Computed values

| Crystal | Space group | Case | Method | Remark | Result | experiment |
|---|---|---|---|---|---|---|
| Ca3WO6 | R-3 | - | DFT-PBEsol | - | modulus of rigidity 51 GPa; Young's modulus 134 GPa | - |
| Li3Zn4NbS8 | P-4 | (111) surface | DFT (r2SCAN) | may be polar | surface energy σ 0.52 J/m² | - |
| PaPt2In | Amm2, orthorhombic | - | DFT (r2SCAN) | - | atomic volume 20.6 A^3/atom | - |
| LiBN | Immm, orthorhombic | - | r²SCAN+rVV10 | - | heat of formation -0.88 eV atom⁻¹ | - |
| LiMgVO4 (110) | I-4, tetragonal | - | DFT (r2SCAN) | - | surface energy σ 0.52 J/m² | - |
| Sr2CdMoO6 | P21/c, monoclinic | - | DFT (r2SCAN) | - | atomic volume 13.6 A^3/atom | - |
| Mg5Cr7O16 | C2221, orthorhombic | - | DFT (r2SCAN) | - | calculated band gap 0.07 eV | - |
| K5Mo4SbO16 | P-1, triclinic | no spin | DFT (r2SCAN) | - | atomic volume 16.6 A^3/atom | - |
| CuBe2AlTe4 | I-42m, tetragonal | hydrogen in an interstitial position (H_i) | the study of a defect (r²SCAN+rVV10, against HSE06's band edges) | - | ΔHf of the defect at EF = E_VBM + Eg/2 in its most favorable growth limit 1.46 eV | - |
| SrCaCdF6 | Imm2, orthorhombic | - | DFT (r2SCAN) | - | atomic volume 14.2 A^3/atom | - |
| Sr4Ru4O11 | Pm | - | DFT (r2SCAN) | - | ρ_calc 6.36 g/cm^3; energy relative to competing phases 103 meV atom⁻¹; cohesive energy 5.30 eV atom⁻¹; electronic DOS g(EF) 0.34 per eV per atom | - |
| TiO2 | C2/m, monoclinic | - | hybrid DFT (HSE06) | - | calculated band gap 3.45 eV | TiO2 (phase not stated): band gap = 3.0 eV (298 K) |
| ZrTi2Ru3 | Cmmm, orthorhombic | - | DFT (r2SCAN) | - | average formation energy E_f for a vacancy set 2.26 eV | - |
| Mg2Al2Te2SeS2 | P-3m1 | Li on Mg's site | r²SCAN+rVV10, against HSE06's band edges | - | acceptor level above the VBM 0.13 eV; depth of the deepest CTL from the closest band edge 0.13 eV | - |
| Nb3O7F | Cmmm | - | r²SCAN+rVV10 | - | atomic volume 12.0 A^3/atom | - |
| Hf4GaGe (111) | I422, tetragonal | - | DFT (r2SCAN) | - | surface energy σ 2.15 J/m² | - |
| Y7ScO12 (11-1) | C2/c, monoclinic | - | DFT (r2SCAN) | - | H2 adsorption energy ΔE_ads in the molecular state from r2SCAN -0.13 eV | - |
| AlAs (311) | - | - | DFT (r2SCAN) | may be polar | surface energy σ 1.14 J/m² | - |
| K2TiSb2S6 (0001) | P-3, trigonal | slab: large | the study of adsorption in HSE06+D4 (starting from r²SCAN+rVV10's structures) | - | E_ads(H) from HSE06+D4 0.34 eV | - |
| Ta3GaN | Cmcm, orthorhombic | - | DFT (r2SCAN) | - | bulk modulus B 246 GPa | - |
| RbCdCl3 | Pnma | (010) surface | r²SCAN+rVV10 | - | surface energy σ 0.34 J/m² | - |
| CuPt-ordered Ga2SbAs | R3m | - | DFT (r2SCAN) | - | heat of formation -0.30 eV atom⁻¹ | - |
| IrSi2 | Fm-3m, cubic | - | DFT (r2SCAN) | - | heat of formation -0.53 eV atom⁻¹ | - |
| InGa3Te4 | Pm | - | the study of doping limits (r²SCAN+rVV10, against HSE06's band edges) | - | p-type dopability limit above the valence band edge -0.46 eV; n-type doping limit below the CBM 0.12 eV | - |